DFT results

1. MoN (P6₃/mmc, hexagonal), +1.6% uniaxial strain along [0001]: r2SCAN lattice constant a 2.839 Å, c 11.58 Å, volumetric mass density 9.032 g/cc, mean nearest-neighbour distance 2.167 Å, shortest center-to-vertex distance in the N coordination polyhedron 2.146 Å, maximum first-shell bond length around nitrogen 2.230 Å [measured: unstrained MoN (hexagonal): density 9.18 g/cm³ (theoretical (full) density)]
2. CuSbOS (R3m), at 8 GPa: PBE static relative permittivity 23.6
3. AlGaCu₂O₄ (P3̄m1, trigonal): PBE (remark: doubtful) mh* (harmonic average over directions) 4.103 m_0
4. GaCu₃O₃ (R32, rhombohedral): MACE-MPA-0 (machine-learned potential) (remark: without LO-TO splitting) highest optical phonon frequency at Γ 655 cm⁻¹
5. Al₂In₂N₃P (Pmm2, orthorhombic), +1.5% uniaxial strain along [100]: LDA lattice constant a 3.440 Å, cell length b 3.510 Å, c 9.677 Å, volumetric mass density 5.068 g/cc, mean nearest-neighbour distance 2.039 Å, shortest center-to-vertex distance in the N coordination polyhedron 1.931 Å
6. Cu₂CaO₂ (I4₁/amd, tetragonal), +0.8% uniaxial strain along [110]: PBE (remark: doubtful) uniaxial stress (+ tensile, − compressive) 0.456 GPa
7. SnGeF₈, 2D slab: r2SCAN ionization potential (IP) 11.23 eV
8. B6O (R-3m), +1.6% uniaxial strain along [1-100]: PBEsol lowest optical phonon frequency at Γ (imaginary shown as negative) 369.7 cm⁻¹, average high-frequency dielectric constant 5.836, isotropically averaged refractive index n(λ → ∞) 2.416